Relaxed structures from a DFT study of the gas-phase ligand exchange Ni(CH3)Cl + Al(CH3)3 → Ni(CH3)2 + Al(CH3)2Cl

They can include metastable forms and fragments. Learned potentials proposed many of the starting structures.

A free molecule (2 C, 6 H and 1 Ni atoms, singlet), relaxed in ωB97X-D3(BJ):
9
pbc="F F F"
Ni 1.031 0.512 0.042
C 0.516 -1.108 0.753
H 0.204 -1.827 -0.019
H 1.45 -1.469 1.236
H -0.271 -1.002 1.516
C -0.522 1.105 -0.754
H -0.86 0.44 -1.563
H -0.216 2.083 -1.184
H -1.333 1.264 -0.027

An intermediate (1 Al, 4 C, 1 Cl, 12 H and 1 Ni atoms, triplet), relaxed in ωB97X-D3(BJ):
19
pbc="F F F"
Ni -1.428 0.382 -0.284
C -1.933 0.845 -2.11
H -1.066 0.776 -2.787
H -2.718 0.164 -2.485
H -2.326 1.876 -2.158
Cl -1.523 -0.043 2.07
Al 0.462 -0.296 0.994
C 1.996 -0.846 2.043
H 2.903 -0.935 1.421
H 1.828 -1.825 2.522
H 2.217 -0.121 2.844
C -0.201 -1.581 -0.432
H -0.23 -2.495 0.189
H 0.637 -1.667 -1.144
H -1.112 -1.647 -1.053
C 0.519 1.557 0.164
H -0.223 2.215 -0.321
H 1.37 1.523 -0.538
H 0.829 2.118 1.065

The reactants' complex (1 Al, 4 C, 1 Cl, 12 H and 1 Ni atoms, triplet), relaxed in ωB97X-D3(BJ):
19
pbc="F F F"
Ni -0.424 -0.528 1.612
C 0.01 1.596 1.023
H -0.214 1.664 2.102
H 1.023 2.025 0.915
H -0.712 2.277 0.538
Cl -0.939 -1.174 3.593
Al 0.117 0.147 -0.446
C 0.587 0.729 -2.232
H 0.618 -0.117 -2.939
H -0.14 1.459 -2.625
H 1.579 1.21 -2.253
C -1.715 -0.782 -0.208
H -1.597 -1.584 -0.958
H -2.361 0.005 -0.635
H -2.313 -1.234 0.601
C 1.369 -1.229 0.455
H 1.349 -2.013 -0.323
H 1.444 -1.778 1.41
H 2.32 -0.674 0.37
